Crystal & Space group & System & Functional & Remark & Result \\
\hline
MnNi3Co & I4mm, #107 & - & GGA-PBEsol & doubtful: the cells may be in different spin or electronic states, so their differences needn't come from the stated change & volume 11.0 A^3/atom \\
SnGe5SeTe5 & Cm & +3% uniaxial strain along [001] & LDA & doubtful: the cells may differ in a second way, such as a distortion that only some of them made, so their differences needn't come from the stated change & calculated minimum vertical band gap 0.522 eV \\
CuAgZnSiSe2Te2 & C2, #5 & - & HSE06 & - & a-axis lattice constant 8.162 Å; b 11.97 Å; c 5.818 Å; crystallographic density D_x 5.496 g/cm3; mean NN distance 2.454 Å; β (conventional cell) 133.9 ° \\
CaInSn & P63/mmc & at 1.5 GPa & HISS & - & volume 26.0 A^3/atom \\